Simulation summary

formula; case; functional; remark; result
gaseous SiH3(NEt2); name: (diethylamino)silane; ωB97X-D3(BJ); -; vibrational zero-point energy 4.508 eV
gaseous WF5(NHMe)⁺; doublet, cation of: pentafluoro(methylamido)tungsten; ωB97X-D3(BJ); the ion is at best metastable; vibrational zero-point energy 1.783 eV
gaseous ZrCl2(OH)2⁺; doublet, cation of: dichlorodihydroxozirconium; ωB97X-D3(BJ); -; "vibrational zero-point energy 0.773 eV; lowest harmonic wavenumber ν̃_min 81 cm⁻¹; highest ν_harm 3902 cm⁻¹"
gaseous POCl⁺; doublet, cation of: chlorooxophosphorus; ωB97X-D3(BJ); -; vibrational zero-point energy 0.134 eV
gaseous SbCl2(SH); name: dichloro(sulfanyl)antimony; ωB97X-D3(BJ); -; "vibrational zero-point energy 0.322 eV; lowest harmonic wavenumber ν̃_min 104 cm⁻¹; highest ν_harm 2752 cm⁻¹"
gaseous AlMe3(NHMe2); name: (dimethylamine)trimethylaluminium; ωB97X-D3(BJ); -; vibrational zero-point energy 5.535 eV
gaseous AsOBr3; name: tribromooxoarsenic; ωB97X-D3(BJ); -; "vibrational zero-point energy 0.174 eV; lowest harmonic wavenumber ν̃_min 97 cm⁻¹; highest ν_harm 1044 cm⁻¹"
gaseous BCl3⁻; doublet, anion of: boron trichloride; ωB97X-D3(BJ); -; vibrational zero-point energy 0.167 eV
gaseous Rh(OAc)2⁻; singlet, anion of: bis(acetato)rhodium; ωB97X-D3(BJ); -; vibrational zero-point energy 2.794 eV
gaseous Ga(NH3)⁻; triplet, in loosely held pieces, anion of: amminegallium; ωB97X-D3(BJ); -; "vibrational zero-point energy 0.970 eV; lowest harmonic wavenumber ν̃_min 94 cm⁻¹; highest ν_harm 3591 cm⁻¹"
gaseous AuCl(N2); name: chloro(dinitrogen)gold; ωB97X-D3(BJ); -; "vibrational zero-point energy 0.248 eV; lowest harmonic wavenumber ν̃_min 82 cm⁻¹; highest ν_harm 2476 cm⁻¹"
gaseous GaMe2(nBu)⁺; doublet, cation of: butyldimethylgallium; ωB97X-D3(BJ); -; vibrational zero-point energy 5.263 eV
gaseous CoBr⁻; quartet, anion of: cobalt monobromide; ωB97X-D3(BJ); a ground state's spin is unsure; "vibrational zero-point energy 0.013 eV; ω_e 205 cm⁻¹"
gaseous SbF2Cl⁻; doublet, anion of: chlorodifluoroantimony; ωB97X-D3(BJ); -; vibrational zero-point energy 0.102 eV
gaseous Sb(NH2)3; name: triamidoantimony; ωB97X-D3(BJ); -; vibrational zero-point energy 2.095 eV
gaseous Ga(SiCl3)Cl2⁻; doublet, anion of: dichloro(trichlorosilyl)gallium; ωB97X-D3(BJ); -; "vibrational zero-point energy 0.219 eV; lowest harmonic wavenumber ν̃_min 16 cm⁻¹; highest ν_harm 538 cm⁻¹"
gaseous IrO2(OH)⁻; doublet, anion of: hydroxodioxoiridium; ωB97X-D3(BJ); -; "vibrational zero-point energy 0.529 eV; lowest harmonic wavenumber ν̃_min 209 cm⁻¹; highest ν_harm 3822 cm⁻¹"
gaseous OsOCl4⁻; doublet, anion of: tetrachlorooxoosmium; ωB97X-D3(BJ); -; "vibrational zero-point energy 0.228 eV; lowest harmonic wavenumber ν̃_min 81 cm⁻¹; highest ν_harm 1057 cm⁻¹"
gaseous SiH3(NHtBu); name: (tert-butylamino)silane; ωB97X-D3(BJ); -; vibrational zero-point energy 4.483 eV
gaseous RuCl2(OH); name: dichloro(hydroxo)ruthenium; ωB97X-D3(BJ); a ground state's spin is unsure; "vibrational zero-point energy 0.417 eV; lowest harmonic wavenumber ν̃_min 60 cm⁻¹; highest ν_harm 3852 cm⁻¹"
gaseous C2H⁺; triplet, cation of: ethynyl radical; ωB97X-D3(BJ); -; vibrational zero-point energy 0.408 eV
gaseous Ti(NH2)⁺; triplet, cation of: amidotitanium; ωB97X-D3(BJ); -; vibrational zero-point energy 0.657 eV
gaseous Fe(CO)3(N2); name: tricarbonyl(dinitrogen)iron; ωB97X-D3(BJ); -; vibrational zero-point energy 0.858 eV
gaseous BMe3(PH3)⁻; doublet, in loosely held pieces, anion of: trimethyl(phosphine)boron; ωB97X-D3(BJ); the ion is at best metastable; vibrational zero-point energy 3.724 eV